Compound & Space group & Case & Theory & Remark & Result \\
\hline
Ca1 Ge4 La1 Ru4 & #123 & - & PBEsol & - & mean density of states in a window of roughly ±0.2 eV centred on E$_F$ 0.515 states/eV per atom; arithmetic mean of the Voigt and Reuss shear moduli 57.28 GPa; VRH Young's modulus 148.7 GPa; C$_{11}$ 204.9 GPa; C$_{12}$ 92.36 GPa; C$_{13}$ 86.81 GPa \\
Ni2 Re1 Rh5 & #139 & - & v2-sregTM & - & net spin moment 0.17 Bohr magnetons per atom \\
ZrNbGaC & P3m1 & - & HSE06 & - & calculated E$_{gap}$ 0.00 eV \\
Co1 La1 & #194 & ε$_{biax}$ = +0.5% in the (0001) plane & LDA & - & cell volume per atom 20.9 A^3/atom \\
Ge1 Li1 Na1 O6 Te1 & #146 & ε$_{biax}$ = +2% in the (0001) plane, all other strains zero & r2SCAN & - & E$_{strained}$ − E$_{unstrained}$ 9.465 meV/atom; direction-averaged in-plane stress σ$_{ip}$ (positive for tension) 6.891 GPa \\
Fe2 Mn1 Pb3 & #65 & - & BEEF-vdW & - & net spin moment 1.32 Bohr magnetons per atom \\
Al5 As2 Ga1 P4 & #8 & ε$_{biax}$ = +2% in the (001) plane & LDA & - & average electron effective mass 0.24 m_e \\
Ni1 Ru9 & #187 & ε$_{biax}$ = -2.4% in the (0001) plane & PBEsol & - & mean density of states in a window of roughly ±0.2 eV centred on E$_F$ 0.867 states/eV per atom; E$_{strained}$ − E$_{unstrained}$ 36.94 meV/atom; direction-averaged in-plane stress σ$_{ip}$ (positive for tension) -19.44 GPa \\
Fr4CuBr3 & Cmmm & - & PBEsol & - & cell volume per atom 48.9 A^3/atom \\
B1 Hf1 Zr1 & #11 & P21/m configuration, 54% heteroatomic pairs & vdW-DF3-opt1 & doubtful: it includes the strain energy of another functional's geometry & ΔE$_f$ -0.49 eV atom⁻¹ \\
C1 Ga1 Nb2 & #166 & - & PET-MAD-S 1.6 (machine-learned potential) & - & ΔE$_f$ -0.59 eV atom⁻¹ \\
Cs2 F6 Na1 Zn1 & #225 & ε$_{biax}$ = +0.5% in the (111) plane & HSE06 & - & cell volume per atom 17.1 A^3/atom \\
Ga1 Y4 Zn3 & #166 & under an applied pressure of 3 GPa & PBEsol & - & calculated E$_{gap}$ 0.00 eV \\
Cu2 Ni1 O4 Sn1 & #10 & ↑↑↓↓ spin order & HSEsol & - & net spin moment 0.00 Bohr magnetons per atom \\
Bi1 Lu1 O6 Sr2 & #12 & ε$_{biax}$ = +1.6% in the (010) plane & HSE06 & - & cell volume per atom 14.9 A^3/atom \\
Nb2 Ru5 & #166 & - & r2SCAN & - & mean density of states in a window of roughly ±0.2 eV centred on E$_F$ 1.230 states/eV per atom \\